Computed values

Compound & Symmetry & System & Theory & Remark & Result \\
\hline
WMo2AlN4 & P3m1 & neutral N monovacancy (VN) (next to 1 Mo and 3 W), 32-site supercell & r2SCAN+SOC & - & near-Fermi-level density of states (DOS, window half-width ≈ 0.4 eV) 0.452 states/eV per atom \\
LaTlI & P-3m1 & - & rVV10 & without LO-TO splitting & highest-frequency Γ mode without LO–TO splitting 129 cm^-1 \\
CrPt3 & I4/mmm & neutral O in an interstitial position (O_{i}), in the chromium-rich limit, using a cell of 32 atoms & DFT-PBEsol & - & formation energy 1.34 eV \\
La2Cr2C3 & C2/m & Fe substituting for Cr, 1 in 8 & DFT (LDA) & - & near-Fermi-level density of states (DOS, window half-width ≈ 0.4 eV) 0.682 states/eV per atom \\